formula; space group; functional; T_Curie [K]; molecular-field ordering temperature [K]; θ_CW [K]; width of the magnon spectrum [meV]
Ca2MnO6Rh; C2/m, #12; r2SCAN; 158; 181; 181; 34